Calculated properties

Crystal & Space group & Functional & Remark & Result & observed \\
\hline
praseodymium aluminum silicide Pr$_2$Al$_5$Si & Amm2, orthorhombic & r2SCAN & - & formation energy -0.5 eV per atom & - \\
Cu2SeS3 & R-3 & PBE & - & density 4.83 g/cm³; energy above competing phases 57 meV/atom; cohesive energy 3.22 eV/atom; states at Fermi level 0.53 per eV per atom & - \\
epsilon-FeO(OH) & - & r2SCAN+U & - & density 4.43 g/cm³; energy above competing phases 6 meV/atom & FeO(OH) (goethite, Pnma): density 4.28 g/cm³ (specific gravity) \\
LaGeTe & I4/mmm & PBE & - & net magnetic moment 0.0 μB per atom & - \\
CuMo2O7 & C2/c & r2SCAN & the magnetic order is undecided & largest atomic moment 0.67 μB; magnetisation 0.00 T; lead of parallel spins over the best other order 0.0 meV per magnetic atom & - \\
Si5C2N4 & P31m & PBE & - & formation energy -0.7 eV per atom & - \\
BiInSe$_2$S & Pnma, orthorhombic & r2SCAN+rVV10 & - & formation energy -0.6 eV per atom & - \\
I3La3Os & P21/m & PBE & - & formation energy -1.1 eV per atom & - \\
lead tin sulfide PbSnS$_3$ & C2/m, monoclinic & r2SCAN+rVV10 & the crystal is unstable & energy given off on taking up O2 4.40 eV per molecule & - \\
francium rubidium hafnium fluoride FrRbHfF$_6$ & Cm, monoclinic & PBEsol & - & density 4.51 g/cm³ & - \\
sodium nickel oxide NaNi$_3$O$_6$ & C2/m, monoclinic & r2SCAN+rVV10 & - & volume 11 Å³ per atom & - \\
sodium zinc hydride Na$_2$ZnH$_4$ & I$\bar{4}$, tetragonal & r2SCAN & - & bulk modulus 15 GPa & - \\
indium gallium telluride InGaTe$_2$ & P$\bar{6}$m2, hexagonal & r2SCAN & - & formation energy -0.4 eV per atom & - \\
Ca$_2$PH & Fd$\bar{3}$m, cubic & PBE & - & net magnetic moment 0.0 μB per atom & - \\
potassium chromium molybdenum selenide K$_2$Cr$_3$Mo$_3$Se$_6$ & P$\bar{6}$, hexagonal & r2SCAN & - & largest atomic moment 1.35 μB; magnetisation 0.00 T; lead of parallel spins over the best other order -5 meV per magnetic atom & - \\
RbCaCl3 & R-3c & GW (G0W0@r2SCAN) & - & theoretical band gap 8.6 eV & - \\